| Crystal | Case | Method | Remark | Gibbs energy barrier at 25 °C (largest rise from the reactants or any minimum reached first) [kJ/mol] |
|---|---|---|---|---|
| aqueous Si–O scission in a Si(OH)3-OSi(OH)3 cluster used to model SiO2 (H2O as the attacking species, H2PO4⁻ as the assisting anion) | 3 extra explicit H2O, [etchant] = 1 M, associative alternative to the lowest pathway found | r2SCAN-D4/SMD//B3LYP-D4 | this method missed its lab check | 67.2 |